DFT results

With r²SCAN, we obtain for substitutional Si on the As site (Si_{As}) in Cu3AsS4 (P-43m, cubic) (substituted fraction x = 1/4) a substitution energy E_sub of -2.02 eV.